DFT results

ordered Hg0.5Zn0.5Se0.25S0.25Te0.5 in Pm, monoclinic by PET-MAD-S 1.6 (machine-learned potential) -> average volume per atom 27.9 Å³ per atom